DFT results

Within DFT (r2SCAN), an O atom (bonded to 1 In, 1 Ga and 1 Zn; 3.19 Å from the defect) at an O vacancy (charge 0; the missing O was bonded to 1 Ga and 2 Zn; nearest metals Ga at 1.6 Å, Zn at 1.7 Å, Zn at 2.1 Å, Zn at 2.9 Å and Ga at 3.0 Å) in low-density a-InGaZnO<sub>4</sub> (ρ = 5.24 g/cm³) (remark: such values missed their lab check; a learned potential made the glass; includes a lasting rearrangement of the glass) is found to have a ¹⁷O C_Q of 4.00 MHz and a quadrupolar asymmetry parameter η<sub>Q</sub> of 0.51.